Computed values

compound	case	functional	remark	C–H bond length [Å]	C–Si bond length [Å]	perpendicular height above the outermost heavy atom of the adsorbate-free substrate [Å]
silanol-terminated SiO2 (α-cristobalite, (101) face) with 4.9 single ≡Si–OH sites per nm²	C atom (in C3H9O3Si; bonded to 3 H and Si; one of 2 alike) of the adsorbed product of the step O-SiMe3* + O3 → O-SiMe2(CH2-OOOH)* (earlier: SiMe3(NMe2) binds at O-H and loses NMe2 as HNMe2), coverage 0.61 × 10¹⁴ cm⁻²	r2SCAN+rVV10	the product may have lower forms	1.09	1.85	1.6